crystal, space group, system, functional, remark, result
TiAl, "P4/mmm, tetragonal", "freestanding NW (wire axis ∥ [100], D = 1.28 nm), Al16Ti16 repeat unit of 32 atoms, indices of the 4-atom cell", r²SCAN, "magnetic here, unlike the bulk, perhaps spuriously", maximum magnetic moment per atomic site 1.43 Bohr magnetons; minimum local magnetic moment (negative if antiparallel to the largest) -1.27 Bohr magnetons; net magnetic moment per 32-atom cell (sum of atomic moments) 1.01 Bohr magnetons
W2N, "I41/amd, tetragonal", "freestanding NW (wire axis ∥ [110], D = 0.55 nm), W8N4 per period, 12 atoms in total", r²SCAN, "partly reconstructed from the ideal cut; magnetic here, unlike the bulk, perhaps spuriously; functionals differ widely on its moments; its moments gain little, and may vanish with more k-points", maximum magnetic moment per atomic site 0.19 Bohr magnetons; minimum local magnetic moment (negative if antiparallel to the largest) -0.15 Bohr magnetons; net magnetic moment per 12-atom cell (sum of atomic moments) 0.06 Bohr magnetons
CoSi, "P213, cubic", "freestanding (100) thin film (t = 1.75 nm), 32-atomic-layer slab, both surfaces Co/Si-terminated and cut 0.87 Å above the next Co/Si layer, ordered F adlayer on the top surface at 5.2 atoms/nm²", PBEsol on rescaled r²SCAN geometries, functionals differ widely on its moments, maximum magnetic moment per atomic site 0.00 Bohr magnetons
Fe, Im-3m, "cleavage through a sheet of As on Fe sites in the (100) plane, 3.22 As per nm² or 1 per 4 primitive cells of the plane, neutral cell, cut between atomic planes 1.39 Å apart", GGA-PBEsol, -, maximum atomic moment m_max at a rigid cleavage opening of 2.2 Å 2.88 Bohr magnetons; largest site magnetic moment with the two halves moved rigidly far apart 2.88 Bohr magnetons
Co, "P63/mmc, hexagonal", "freestanding (0001) thin film (t = 0.79 nm), 4 atomic planes, ordered array of 9.6 F adatoms per nm² on the upper surface", RPBE on rescaled PBEsol geometries, a lower magnetic state may have been missed, maximum magnetic moment per atomic site 1.97 Bohr magnetons; minimum local magnetic moment (negative if antiparallel to the largest) 0.13 Bohr magnetons; net magnetic moment per 9-atom cell (sum of atomic moments) 14.34 Bohr magnetons
ScAl, Pm-3m, "free-standing 0.78 nm diameter [110] nanowire, 12 atoms per repeat, as Al6Sc6", r²SCAN, "magnetic here, unlike the bulk, perhaps spuriously", maximum magnetic moment per atomic site 0.43 Bohr magnetons; minimum local magnetic moment (negative if antiparallel to the largest) -0.06 Bohr magnetons; net magnetic moment per 12-atom cell (sum of atomic moments) 0.99 Bohr magnetons
AuAl2, "Fm-3m, cubic", "freestanding NW (wire axis ∥ [110], D = 0.57 nm), Al4Au2 per period, 6 atoms in total", r²SCAN, "partly reconstructed from the ideal cut; magnetic here, unlike the bulk, perhaps spuriously; another spin state competes", maximum magnetic moment per atomic site 0.04 Bohr magnetons; minimum local magnetic moment (negative if antiparallel to the largest) -0.03 Bohr magnetons; net magnetic moment per 6-atom cell (sum of atomic moments) 0.00 Bohr magnetons
OsSi, "Pm-3m, cubic", "freestanding NW (wire axis ∥ [110], D = 0.79 nm), Os8Si8 per period, 16 atoms in total", PBEsol on rescaled r²SCAN geometries, -, maximum magnetic moment per atomic site 0.44 Bohr magnetons; minimum local magnetic moment (negative if antiparallel to the largest) -0.02 Bohr magnetons; net magnetic moment per 16-atom cell (sum of atomic moments) 2.22 Bohr magnetons
OsAl, "Pm-3m, cubic", "freestanding NW (wire axis ∥ [110], D = 0.8 nm), Al8Os8 per period, 16 atoms in total", PBEsol on rescaled r²SCAN geometries, "partly reconstructed from the ideal cut; functionals differ widely on its moments; its moments gain little, and may vanish with more k-points", maximum magnetic moment per atomic site 0.00 Bohr magnetons
Ir, Fm-3m, "cleavage through a sheet of La on Ir sites in the (111) plane, 3.91 La per nm² or 1 per 4 primitive cells of the plane, neutral cell, cut between atomic planes 2.22 Å apart", r²SCAN, r2SCAN probably overstates the clean faces' magnetism, largest site magnetic moment with the two halves moved rigidly far apart 0.33 Bohr magnetons
TaC, Fm-3m, "free-standing 0.47 nm thick (110) film, 3 atomic layers", PBEsol on rescaled r²SCAN geometries, -, maximum magnetic moment per atomic site 0.14 Bohr magnetons; minimum local magnetic moment (negative if antiparallel to the largest) -0.01 Bohr magnetons; net magnetic moment per 6-atom cell (sum of atomic moments) 0.27 Bohr magnetons
Ti, "P63/mmc, hexagonal", "freestanding (10-11) thin film (t = 1.78 nm), 16 atomic layers, Ti termination top and bottom, bulk-truncated d_12 = 0.37 Å", r²SCAN, "magnetic here, unlike the bulk, perhaps spuriously; functionals differ widely on its moments", maximum magnetic moment per atomic site 1.12 Bohr magnetons; minimum local magnetic moment (negative if antiparallel to the largest) -0.14 Bohr magnetons; net magnetic moment per 16-atom cell (sum of atomic moments) 3.06 Bohr magnetons